Computed values

Q: What does r²SCAN give for LiNbO3-type InFeO3 (R3c) (-1% biaxial strain in the (11-20) plane) (remark: not the ground state)?
A: The lattice strain perpendicular to the (112̄0) planes is 0.912 %.

Q: What does PBEsol give for Co₅Re₃ (Pmm2) (under biaxial strain of -2.4% in the (010) plane)?
A: The volume per atom is 12 Å³/atom.

Q: What does PBE give for In3Sb2As (P3m1)?
A: The a is 4.591 Å, the length of lattice vector c is 11.24 Å, the mass per unit volume is 5.366 g/cm^3, the mean nearest-neighbour distance is 2.773 Å, the minimum first-shell distance around As is 2.680 Å and the largest As–ligand distance in the first coordination shell is 2.765 Å.

Q: What does SevenNet-l3i5+D3(BJ) (machine-learned potential) give for InGa3Se4 (P3m1) (-1.5% biaxial strain in the (0001) plane) (remark: without LO-TO splitting)?
A: The highest-frequency Γ mode without LO–TO splitting is 285 cm⁻¹.

Task: estimate the r²SCAN result for LiAgNiF4 (P4122).
Answer: maximum spin magnetic moment on a single atom 1.750 Bohr magnetons

Q: What does HSE06@PBE give for PtSnHf₂S₈ (P2/m)?
A: The calculated band gap is 1.5 eV.

Task: estimate the PBE result for AlIn₂P₂Sb (Imm2) (under biaxial strain of +1.5% in the (100) plane).
Answer: calculated band gap 0.0 eV

Q: What does PBE give for Be (P63/mmc)?
A: The electronic DOS in a window of about ±0.2 eV centered on the Fermi energy is 0.068 states/eV per atom.

Task: estimate the rev-vdW-DF2 result for Al₂PSb (P4̄m2) (remark: without LO-TO splitting).
Answer: highest-frequency Γ mode without LO–TO splitting 373 cm⁻¹

Q: What does rigid-ion Morse (force field) give for hexagonal delafossite CuScO₂ (under biaxial strain of +1.6% in the (0001) plane)?
A: The elastic strain energy is 5.266 meV per atom and the mean in-plane stress σ_∥ (positive = tensile) is 4.020 GPa.

Task: estimate the PBEsol result for Sn₃HfO₈ (Cm).
Answer: mass per unit volume 6.458 g/cm^3, mean nearest-neighbour distance 1.994 Å, a 13.02 Å, b 3.973 Å, length of lattice vector c 6.887 Å and cell angle beta (conventional cell) 107.0 degrees

Task: estimate the PBEsol result for BiPtRhAg (F4̄3m).
Answer: electronic DOS in a window of about ±0.2 eV centered on the Fermi energy 0.796 states/eV per atom and mean magnitude of the group velocity on the Fermi surface 3.581 10⁵ m/s

Task: estimate the PET-OMat-S (machine-learned potential) result for ZnPbS2 (R-3m).
Answer: lowest optical phonon frequency at Γ (imaginary shown as negative) -69.47 cm⁻¹

Task: estimate the SevenNet-l3i5 (machine-learned potential) result for In₃GaN₄ (P4̄3m).
Answer: volume per atom 15 Å³/atom

Task: estimate the PBEsol result for AlInScN₃ (Imm2) (uniaxial strain ε = +0.8% along [001]).
Answer: largest Sc–ligand distance in the first coordination shell 2.304 Å and avg. transverse strain ε_T -0.186 %

Q: What does PBE give for HfTiPb₂O₆ (Pmm2)?
A: The formation enthalpy is -2.4 eV atom⁻¹.